Simulation summary

Q: What does r2SCAN meta-GGA give for FeMoSr in P4/nmm?
A: The largest local moment is 1.82 μB, the μ_0M_s is 0.00 T, the abs((N_↑ − N_↓)/(N_↑ + N_↓)) at E$_{F}$ is 0.00 % and the magnetic energy difference ΔE = E$_{other}$ − E$_{FM}$ (lowest-energy other order) is -93 meV per magnetic atom.

Q: What does r2SCAN meta-GGA give for SiY$_{2}$ in Pmma (remark: the magnetic order is undecided)?
A: The largest local moment is 0.25 μB, the μ_0M_s is 0.02 T, the abs((N_↑ − N_↓)/(N_↑ + N_↓)) at E$_{F}$ is 12 % and the magnetic energy difference ΔE = E$_{other}$ − E$_{FM}$ (lowest-energy other order) is 0.0 meV per magnetic atom.